CrNiPr2Sr2O8 (space group #38) was studied in r2SCAN+rVV10 (remark: 4f levels left out), where its calculated electronic band gap equals 0.3 eV.
Within r2SCAN meta-GGA, Tl2Sr3O6 (space group Pbam) is found to have a ΔEf of -2.0 eV per atom.
Within r2SCAN meta-GGA, NiSc(111) (space group #221) (no spin) is found to have a workfunction of 3.3 eV.
NiMo11Si24(02-1) (space group #1) (no spin) was studied in r2SCAN meta-GGA, where its specific surface energy equals 1.8 J m⁻².
The (023) surface of Zr3GaC (space group Cmcm) was studied in r2SCAN meta-GGA, where its specific surface energy equals 2.0 J m⁻².
Bi3In5Se12 (space group Ia-3d) was studied in HSE06 hybrid DFT, where its calculated smallest valence-to-conduction band separation at the same k-point equals 1.96 eV.
Within an optimally tuned hybrid with spin-orbit coupling, TiAg2O3 (space group #15) is found to have a calculated electronic band gap of 3.5 eV.
Within derived from HSE06, and from the study of self-trapping (r2SCAN, with the carrier's self-interaction removed), with any spin-orbit correction, In2Cs3Cl9 (space group #167) is found to have a calculated bandgap with any SOC correction, minus the depth of the hole polaron level of 2.21 eV.
IrNb36Si23 (space group #25) was studied in r2SCAN meta-GGA, where its density equals 7.26 g/cm³, its signed distance to the hull of all other phases (positive above) equals 44 meV per atom, its cohesive energy (E_coh) equals 6.46 eV per atom and its DOS at the Fermi level equals 0.55 per eV per atom.
Li_i in W2NCl9 (space group #14) was studied in the study of a defect (r2SCAN+rVV10, against HSE06's band edges, with one trapped carrier's self-interaction removed), where its E_f(defect) at EF = (EV + EC)/2 for the most favorable chemical potentials equals -0.44 eV and its interstitial formation energy at mid-gap (elemental reference) equals -3.75 eV.
CuSO4 (space group Pnma) was studied in r2SCAN meta-GGA, where its G-modulus equals 36 GPa and its Young's modulus E equals 93 GPa.
Within HSE06+D3, TaKOCl4 (space group #5) is found to have a ΔEf of -2.0 eV per atom.
Nb2Hf2C3 (space group #12) was studied in r2SCAN meta-GGA, where its density equals 10.24 g/cm³, its signed distance to the hull of all other phases (positive above) equals 20 meV per atom and its DOS at the Fermi level equals 0.30 per eV per atom.
MnTl3O4 (space group #173) was studied in r2SCAN+U, where its density equals 7.25 g/cm³ and its signed distance to the hull of all other phases (positive above) equals 54 meV per atom.
When SrO2 (I4/mmm) is measured, the density is 4.78 g/cm³ (tetragonal, 298 K). SrO2 (space group #139) was studied in HSE06 hybrid DFT, where its calculated smallest valence-to-conduction band separation at the same k-point equals 4.59 eV, its calculated E_gap with SO coupling equals 4.58 eV, its density equals 4.73 g/cm³ and its signed distance to the hull of all other phases (positive above) equals 27 meV per atom.
BiDy3O3 (space group #12) was studied in HSE06 hybrid DFT (remark: 4f levels left out), where its calculated electronic band gap equals 0.7 eV.
pyrite-type PtSb2 was studied in r2SCAN meta-GGA, where its minimum anti-site pair energy equals 3.79 eV.
Rh6VTi5 (space group #71) was studied in r2SCAN meta-GGA, where its current spin polarization P (majority minus minority) equals 0.00 %, its minimum plasma energy ħω_p over all directions equals 2.38 eV, its largest principal plasma frequency equals 3.20 eV, its ρλ equals 19.4 10⁻¹⁶ Ω m², its product of bulk resistivity and mean free path along the most favourable axis equals 13.2 10⁻¹⁶ Ω m² and its highest ρλ among the transport axes equals 28.6 10⁻¹⁶ Ω m².
Within r2SCAN meta-GGA, NaGeTaO5 (space group #15) is found to have a B0 of 91 GPa.
Within an optimally tuned hybrid (PBE-based, with a spin-orbit correction), ZnNa2GeO4 (space group #7) is found to have a calculated Eg^dir − Eg (optimally tuned hybrid) of 0.06 eV.
Within r2SCAN meta-GGA, Mg2SrN2(10-12) (space group #164) is found to have a specific surface energy of 1.1 J m⁻².
Tl4P2O7 (space group #164) was studied in r2SCAN meta-GGA, where its G-modulus equals 14 GPa and its Young's modulus E equals 38 GPa.
Within r2SCAN meta-GGA, SrNiGe (space group Pnma) is found to have a ΔEf of -0.6 eV per atom.
Interstitial Au in MgIn2GeN4 (space group I-42m) was studied in r2SCAN meta-GGA (remark: may include the filling of a band), where its binding energy for single-Au insertion equals -4.33 eV.